Calculated properties

r²SCAN+SOC gives the (110) surface of Ir3PtAl4 (P4/mmm) (4.1 Å film) a near-Fermi-level density of states (DOS, window half-width ≈ 0.2 eV) of 0.556 states/eV per atom. r²SCAN+SOC predicts that a neutral Sb vacancy in Rh4Sn3Sb (Pm) (32-atom cell, from the pure elements) (remark: doubtful: it includes the strain energy of another functional's geometry) has a defect formation energy of 3.66 eV.